| crystal | symmetry | functional | remark | mixing enthalpy with respect to P42/nmc GeS2 and P42/nmc SiS2 [meV per atom] |
|---|---|---|---|---|
| SiGeS4 | I41/a | MS2 | doubtful: it includes the strain energy of another functional's geometry | -5.105 |